According to PET-OMAD-S (machine-learned potential), Ca6Mg3AgAu2 (Cmmm) has a volume of 26.4 A^3/atom.

At the HSE06+D3(BJ) level, Ga2SeS (P3m1) (+1.5% uniaxial strain along [1-100]) shows a calculated smallest direct gap of 2.051 eV, an E_strain of 1.618 meV/atom and a uniaxial stress (tension positive) of 1.555 GPa.